First-principles data

r2SCAN+rVV10 gives a single B adatom on Mo(211) (remark: this method missed its lab check on barriers; the slab's magnetism may be an artefact) a hopping barrier along the easiest diffusion direction of 0.873 eV.
RPBE gives a single Hf adatom on θ-TaN(0001), with a full layer of NH in the places of the next N (remark: the same calculation in r2SCAN+rVV10 missed its lab check on barriers; it has partly or wholly broken a bond of the surface; an idealized termination) a hopping barrier along the easiest diffusion direction of 1.639 eV.
RPBE gives a single Au atom adsorbed on the Cu(100) surface at a biaxial tensile strain of 1.5% (remark: not checked against measurements) a hopping barrier along the easiest diffusion direction of 0.493 eV and an E_exch, barrier for swapping with a top-layer atom of 0.708 eV.
r2SCAN+rVV10 gives a single Pt adatom on Au(111) under 3% of biaxial tension (remark: not checked against measurements) a hopping barrier along the easiest diffusion direction of 0.227 eV and an E_exch, barrier for swapping with a top-layer atom of 0.536 eV.
PBEsol predicts that a single Na atom adsorbed on Ta(110) (remark: the same calculation in r2SCAN+rVV10 missed its lab check on barriers) has a hopping barrier along the easiest diffusion direction of 0.034 eV.
rev-vdW-DF2 gives a single Ag adatom on bare CoSi2(111), ending in a Si-Co-Si trilayer (remark: the same calculation in r2SCAN+rVV10 missed its lab check on barriers) a hopping barrier along the easiest diffusion direction of 0.395 eV.
r2SCAN+rVV10 predicts that a single Pd adatom on bare monoclinic ZrO2(-111) (remark: this method missed its lab check on barriers) has a hopping barrier along the easiest diffusion direction of 0.528 eV and an activation energy for adatom hopping in the second easiest direction of 0.645 eV.
RPBE predicts that a single Pt atom adsorbed on Ir(100) (remark: the same calculation in r2SCAN+rVV10 missed its lab check on barriers) has a hopping barrier along the easiest diffusion direction of 0.895 eV and an E_exch, barrier for swapping with a top-layer atom of 1.006 eV.
RPBE predicts that a single Cl atom adsorbed on Al(110) (remark: the same calculation in r2SCAN+rVV10 missed its lab check on barriers) has a hopping barrier along the easiest diffusion direction of 0.179 eV and an activation energy for adatom hopping in the second easiest direction of 0.402 eV.
r2SCAN+rVV10 gives an isolated Ir adatom on monolayer-H-covered diamond(111), one H bonded to each top C atom (remark: this method missed its lab check on barriers; it has partly or wholly broken a bond of the surface) a hopping barrier along the easiest diffusion direction of 1.306 eV.
rev-vdW-DF2 predicts that single-atom Pd on monolayer h-BN (remark: the same calculation in r2SCAN+rVV10 missed its lab check on barriers) has a hopping barrier along the easiest diffusion direction of 0.203 eV.
rev-vdW-DF2 predicts that a single Ge adatom on monolayer MoTe2 (remark: the same calculation in r2SCAN+rVV10 missed its lab check on barriers; functionals disagree on its spin) has a hopping barrier along the easiest diffusion direction of 0.090 eV.
PBEsol gives a single H atom adsorbed on Nb(100) (remark: the same calculation in r2SCAN+rVV10 missed its lab check on barriers) a hopping barrier along the easiest diffusion direction of 0.207 eV.
PBEsol predicts that Pt/Ru(0001) (single adatom, 1.5% biaxial compression) (remark: not checked against measurements) has a hopping barrier along the easiest diffusion direction of 0.234 eV.
rev-vdW-DF2 gives an isolated Ag atom adsorbed on the basal plane of single-layer 1T-HfS₂ (remark: the same calculation in r2SCAN+rVV10 missed its lab check on barriers) a hopping barrier along the easiest diffusion direction of 0.155 eV.
RPBE gives a single B atom adsorbed on W(110) (remark: the same calculation in r2SCAN+rVV10 missed its lab check on barriers) a hopping barrier along the easiest diffusion direction of 1.122 eV.